DFT results

Crystal & Symmetry & Case & Theory & Remark & Result \\
\hline
SSe$_{3}$Sn$_{2}$ & No. 12 & -2% biaxial strain in the (100) plane & PBEsol+D3 & doubtful & hole effective mass (harmonic mean over directions) 0.432 m_e \\
C$_{8}$Si$_{7}$Sn & No. 6 & +1.5% biaxial strain in the (001) plane, other dimensions held & GFN1-xTB (tight binding) & - & hole effective mass (harmonic mean over directions) 1.176 m_e; elastic strain energy 7.937 meV atom⁻¹; mean biaxial stress (tension positive) 7.119 GPa \\
ilmenite-type O$_{3}$TiZn & No. 148 & - & r²SCAN & - & hole effective mass (harmonic mean over directions) 1.438 m_e \\
TiGeO4 & Pmmm & - & GGA-PBE & - & hole effective mass (harmonic mean over directions) 1.795 m_e \\
BaCaSn2O6 & P4/mmm & - & GGA-PBEsol & doubtful & hole effective mass (harmonic mean over directions) 0.981 m_e \\
Al$_{2}$LaLuO$_{6}$ & No. 146 & +0.5% biaxial strain in the (0001) plane & optB88-vdW & doubtful & hole effective mass (harmonic mean over directions) 1.009 m_e \\
Al$_{4}$SSe$_{3}$ & No. 156 & - & PBE+D3(BJ) & - & hole effective mass (harmonic mean over directions) 0.462 m_e; isotropic shear modulus μ (Hill approximation) 18.82 GPa; Hill Young's modulus E$_{H}$ 47.12 GPa; elastic constant C$_{11}$ 96.61 GPa; elastic constant C$_{12}$ 25.79 GPa \\
Pb2HfTiO6 & P4mm & - & GGA-PBE & - & hole effective mass (harmonic mean over directions) 0.572 m_e \\
CuSe$_{2}$Y & No. 14 & -1.5% biaxial strain in the (100) plane & GGA-PBEsol & - & hole effective mass (harmonic mean over directions) 0.330 m_e; elastic strain energy 4.148 meV atom⁻¹; mean biaxial stress (tension positive) -2.167 GPa \\
Bi$_{2}$GeTe$_{4}$ & - & atomically thin sheet & r²SCAN & - & hole effective mass (harmonic mean over directions) 0.677 m_e; average in-plane Young's modulus Y$_{2D}$ 84.36 N/m \\
Ga5P2As2Sb & Cm & - & LDA & - & hole effective mass (harmonic mean over directions) 0.085 m_e \\
BrClK$_{2}$ & No. 123 & at 3 GPa & SCAN & - & hole effective mass (harmonic mean over directions) 1.214 m_e \\
InN$_{2}$Sc & No. 123 & - & GGA-PBEsol & doubtful & hole effective mass (harmonic mean over directions) 0.523 m_e \\
S$_{7}$SeSn$_{4}$ & No. 8 & +2% uniaxial strain along [001] & LDA & - & hole effective mass (harmonic mean over directions) 0.479 m_e; elastic strain energy 3.151 meV atom⁻¹; uniaxial normal stress (compression negative) 2.283 GPa \\
Al$_{4}$GeHfO$_{14}$Si$_{2}$ & No. 8 & - & r²SCAN & doubtful & hole effective mass (harmonic mean over directions) 3.019 m_e \\
GeMg$_{2}$O$_{6}$Si & No. 9 & +4.5% shear strain between [100] and [010] & r²SCAN & - & hole effective mass (harmonic mean over directions) 3.764 m_e \\
GeS$_{6}$SiSn & No. 3 & - & GGA-PBE & - & hole effective mass (harmonic mean over directions) 1.231 m_e \\
Al$_{2}$NbO$_{8}$Ta & No. 8 & +2% biaxial strain in the (010) plane, other dimensions held & GGA-PBE & doubtful & hole effective mass (harmonic mean over directions) 3.211 m_e \\
ClO$_{4}$Rb & No. 216 & - & GGA-PBE & doubtful & hole effective mass (harmonic mean over directions) 3.404 m_e \\
Ge$_{6}$Si$_{5}$Sn & No. 6 & -1.6% uniaxial strain along [100] & GFN1-xTB (tight binding) & - & hole effective mass (harmonic mean over directions) 0.173 m_e; elastic strain energy 1.812 meV atom⁻¹; uniaxial normal stress (compression negative) -1.516 GPa \\
Rb2SrSnBr6 & P21/c & - & GGA-PBE & - & hole effective mass (harmonic mean over directions) 0.321 m_e \\
ClCsIRb & No. 160 & - & LDA & - & hole effective mass (harmonic mean over directions) 1.341 m_e \\
As$_{2}$GeOSi & No. 9 & -3.6% biaxial strain in the (100) plane, other dimensions held & GGA-PBEsol & - & hole effective mass (harmonic mean over directions) 0.387 m_e; elastic strain energy 10.09 meV atom⁻¹; mean biaxial stress (tension positive) -2.329 GPa \\
BiGaO$_{4}$ & No. 152 & +3% biaxial strain in the (0001) plane & GGA-PBE & doubtful & hole effective mass (harmonic mean over directions) 6.195 m_e \\